First-principles data

| compound | symmetry | method | bulk modulus K [GPa] |
|---|---|---|---|
| VW5Ir6 | Immm | r²SCAN | 349 |